First-principles data

Ti₃Co₃Ge₂Si in No. 174 / r²SCAN / density of states within about 0.2 eV of the Fermi level: 0.681 states/eV per atom
LaAg₂ intermetallic in No. 74, +2% (010) biaxial strain / PBEsol+D3(BJ) / density of states within about 0.2 eV of the Fermi level: 0.871 states/eV per atom